According to HSE06 on r2SCAN geometries, an ordered alloy with In on 1 of 6 Ga sites in GaN (space group P63mc) (wurtzite structure, neutral Ga5InN6 cell of symmetry P31m, in shear on (10-10) along [-12-10], other stresses relaxed) (remark: not checked against measurements; earlier instabilities weren't tested) has an ideal shear strength (estimated at r2SCAN's peak strain) of 18.2 GPa.
According to r2SCAN+rVV10, rutile TiO2 with 1 Al for Ti and 1 V for Ti in 8 formula units (lowest arrangement found, stress-free, space group P1) (remark: not checked against measurements) has a mean bond length of Ti of 1.933 Å, a shortest bond of Ti of 1.801 Å, an effective coordination number of Ti of 5.5, a largest displacement of Ti from its ideal site of 0.24 Å, a mean bond length of V of 1.798 Å and a shortest bond of V of 1.714 Å.